Computed values

PBE gives VBeAl2 [P4/nmm] a density of 3.59 g/cm³, a cohesive energy of 4.13 eV/atom and a states at Fermi level of 0.64 per eV per atom.